Computed values

At the DFT (PBEsol) level, a single Pt adatom at an A-type step on Pt(111) shows a first-neighbour Pt distance at the step foot of 2.59 Å, an adatom Bader charge at the step's foot of -0.04 e and a Hirshfeld spin moment, absolute value, at the step's foot of 0.00 μ_B.